formation of the XeF$_{3}$⁺/F⁻ ion pair in electron collisions with free XeF$_{4}$ molecules | ωB97M-V//ωB97X-D3(BJ) (remark: not checked against measurements) | thermochemical threshold energy at 0 K 9.61 eV
(Mg, Ta) co-doped layered hexagonal GaN with 33.3% Mg and 16.7% Ta on the cation sites, layers held flat, zero external stress, random alloy modelled by one Ga$_{24}$Mg$_{16}$Ta$_{8}$N$_{48}$ SQS | HSE06 on r2SCAN+rVV10 geometries (remark: not checked against measurements) | highest filled level relative to the wurtzite phase's (aligned at the anions) -0.33 eV | lowest empty level relative to the wurtzite phase's (aligned at the anions) -0.43 eV
alpha-quartz silicon dioxide, defect pair of a B-for-Si substitution and a Ge-for-Si substitution, charge +1, spin 1, about C1 symmetry, nucleus: Ge with 4 O at 1.71 to 1.79 Å, part of the defect, 3.55 Å from the atom with the most spin | PBEsol on HSE06 geometries (remark: HSE06, which gave the structure, may spread the hole too far) | quadrupole coupling eQVzz/h of ⁷³Ge -27.8 MHz | net spin on the atom (in its Voronoi cell) 0.001 electrons
oxidation of the Si-Si bond in the SiGe cluster model SiH$_{2}$(OH)-Si(SiH$_{3}$)(GeH$_{3}$)$_{2}$ by aqueous H$_{2}$O$_{2}$, stepwise oxidative pathway, 1 M etchant, 3 added explicit waters | r2SCAN-D4/SMD//B3LYP-D4 (remark: this method missed its lab check) | Gibbs energy barrier at 25 °C (largest rise from the reactants or any minimum reached first) 62.1 kJ/mol | log10 of the Eyring rate per bond in s⁻¹ (25 °C, 1 mol/L of etchant) 1.9
M-phase (P21/c) HfO$_{2}$ ($\bar{1}$11) film with 6 layers of metal ions and vacuum on both sides, bare, defects per 44 Å²: 2 Gd on Hf and 1 V_O, dopant position: cation layer 2 (surface = 1) | one-shot HSE06 on r2SCAN+rVV10 orbitals and geometries (remark: not checked against measurements; the k-mesh can miss a band edge; 4f levels left out) | ionisation energy (face near the dopants) 7.10 eV | ionisation energy (far face) 7.11 eV | electron affinity (face near the dopants) 2.08 eV | electron affinity (far face) 2.09 eV | theoretical band gap (counting any surface states) 5.02 eV
appearance of H⁺ from gaseous WH$_{2}$F$_{2}$ under electron impact (co-products: WHF$_{2}$ + 2 e⁻) | r2SCAN-D4//ωB97X-D3(BJ) (remark: not checked against measurements; a ground state's spin is unsure) | thermochemical threshold energy at 0 K 16.61 eV
Cu atom occupying an Ta site in amorphous Ni$_{50}$Ta$_{50}$, site-averaged | RPBE on r2SCAN geometries (remark: not checked against measurements; a learned potential made the glass; only 2 sites gave a value) | substitution energy (against bulk Cu and bulk Ta) 0.14 eV
hexafluoroacetylacetone (enol) adsorbed on amorphous Al2O3 with 7.2 OH per nm², coverage 0.90 per nm², intact | r2SCAN+rVV10 (remark: one small patch, and a learned potential made the glass; the surface is metastable, as it has a lower form) | shortest bond from adsorbate O to surface Al 1.91 Å | shortest hydrogen bond (O-H···O, from the adsorbate's H to the acceptor) 1.44 Å | largest change in O-H bond length on adsorption 0.046 Å | largest change in C-C bond length on adsorption -0.039 Å | largest change in C-F bond length on adsorption 0.039 Å
pristine Ru(0001), N atom (in C4H12N2Si; bonded to 2 C and Si) of reacted SiH2(NMe2)2 (split into C4H13N2Si (on Ru) and H (on Ru)), at a coverage of 0.99/nm² | r2SCAN on r2SCAN+rVV10 geometries (remark: other products may be lower) | Bader charge of N (ground state) -1.52 e | Bader charge of N (with the core hole, counting its charge) -1.32 e | adsorbate's gain of Bader electrons with the core hole (which overstates the charge transfer) 0.68
a-Si$_{3}$N$_{4}$ with 4.3 NH$_{2}$/nm² and 4.3 NH/nm², reaction NH2* + FC6H4NH2 → C6H5FN* + NH3, A = 1.16 nm² per cell | r2SCAN+rVV10 (remark: its edge-sharing tetrahedra may be unusually reactive; one patch of a glass that a learned potential made; the slab has a lower form) | length of the new Si-N bond in the product 1.72 Å
chd adsorbed on Rh(211), chd: 1,3-cyclohexadiene | r2SCAN+rVV10//rev-vdW-DF2 (remark: the same calculation in rev-vdW-DF2 missed its lab check on binding energies; the slab's lower magnetic state isn't used) | harmonic free energy of adsorption at 10 Pa (200 °C) -1.98 eV | harmonic free energy of adsorption at 10 Pa (300 °C) -1.70 eV | harmonic free energy of adsorption at 10 Pa (400 °C) -1.43 eV
4H-silicon carbide, Pt at an interstitial site, charge-state-specific ground-state geometry | HSE (remark: not checked against measurements) | transition level above the valence band top at a hydrostatic volume change of -1.5% (+1/0) 1.087 eV | transition level above the valence band top at a hydrostatic volume change of +1.5% (+1/0) 1.061 eV | transition level above the valence band top at -2% biaxial strain in the (001) plane (+1/0) 1.155 eV | transition level above the valence band top at -1% strain under uniaxial stress along [100] in the most favourable orientation (+1/0) 1.005 eV | transition level above the valence band top at +1% strain under uniaxial stress along [100] in the most favourable orientation (+1/0) 0.955 eV